Calculated properties

intermetallic Ir₃Zn₄ (space group #166) / GGA-PBEsol / atomic volume 14.6 Å³/atom
B₂NAs (space group #156), fixed B₂NP cell / r2SCAN+rVV10 / average DOS within approximately ±0.4 eV of the Fermi level 0.284 states/eV per atom